calcium chromite in P2/c, no. 13 by r2SCAN+U -> magnetic moment per atom 0.00 μB/atom
Eu$_3$IF$_5$ in P$\bar{6}$m2, no. 187 by r2SCAN+rVV10 -> formation enthalpy -3.73 eV per atom